Computed values

[TPSS] MgLaAlO4 (I4mm): mh* (harmonic average over directions) = 1.931 m_e
[PBE+D3(BJ)] rhombohedral ReSSe (R3m): N(E) within ~0.2 eV of EF = 0.689 states/eV per atom, mean Fermi speed = 3.519 10⁵ m/s
[WC] rock-salt InN (Fm-3m), keeping the HfN lattice: calculated lowest direct band-gap energy E_dir = 1.489 eV; vs experiment: unstrained InN (wurtzite, P63mc): band gap = 0.7 eV (298 K, approximate)
[r²SCAN] monoclinic Mg2CdCaTe4 (Cm) (remark: doubtful): mh* (harmonic average over directions) = 0.699 m_e